Task: estimate the SOGGA result for CaPt2ZnSi in P4/nmm.
Answer: density of states within about 0.4 eV of the Fermi level 0.470 states/eV per atom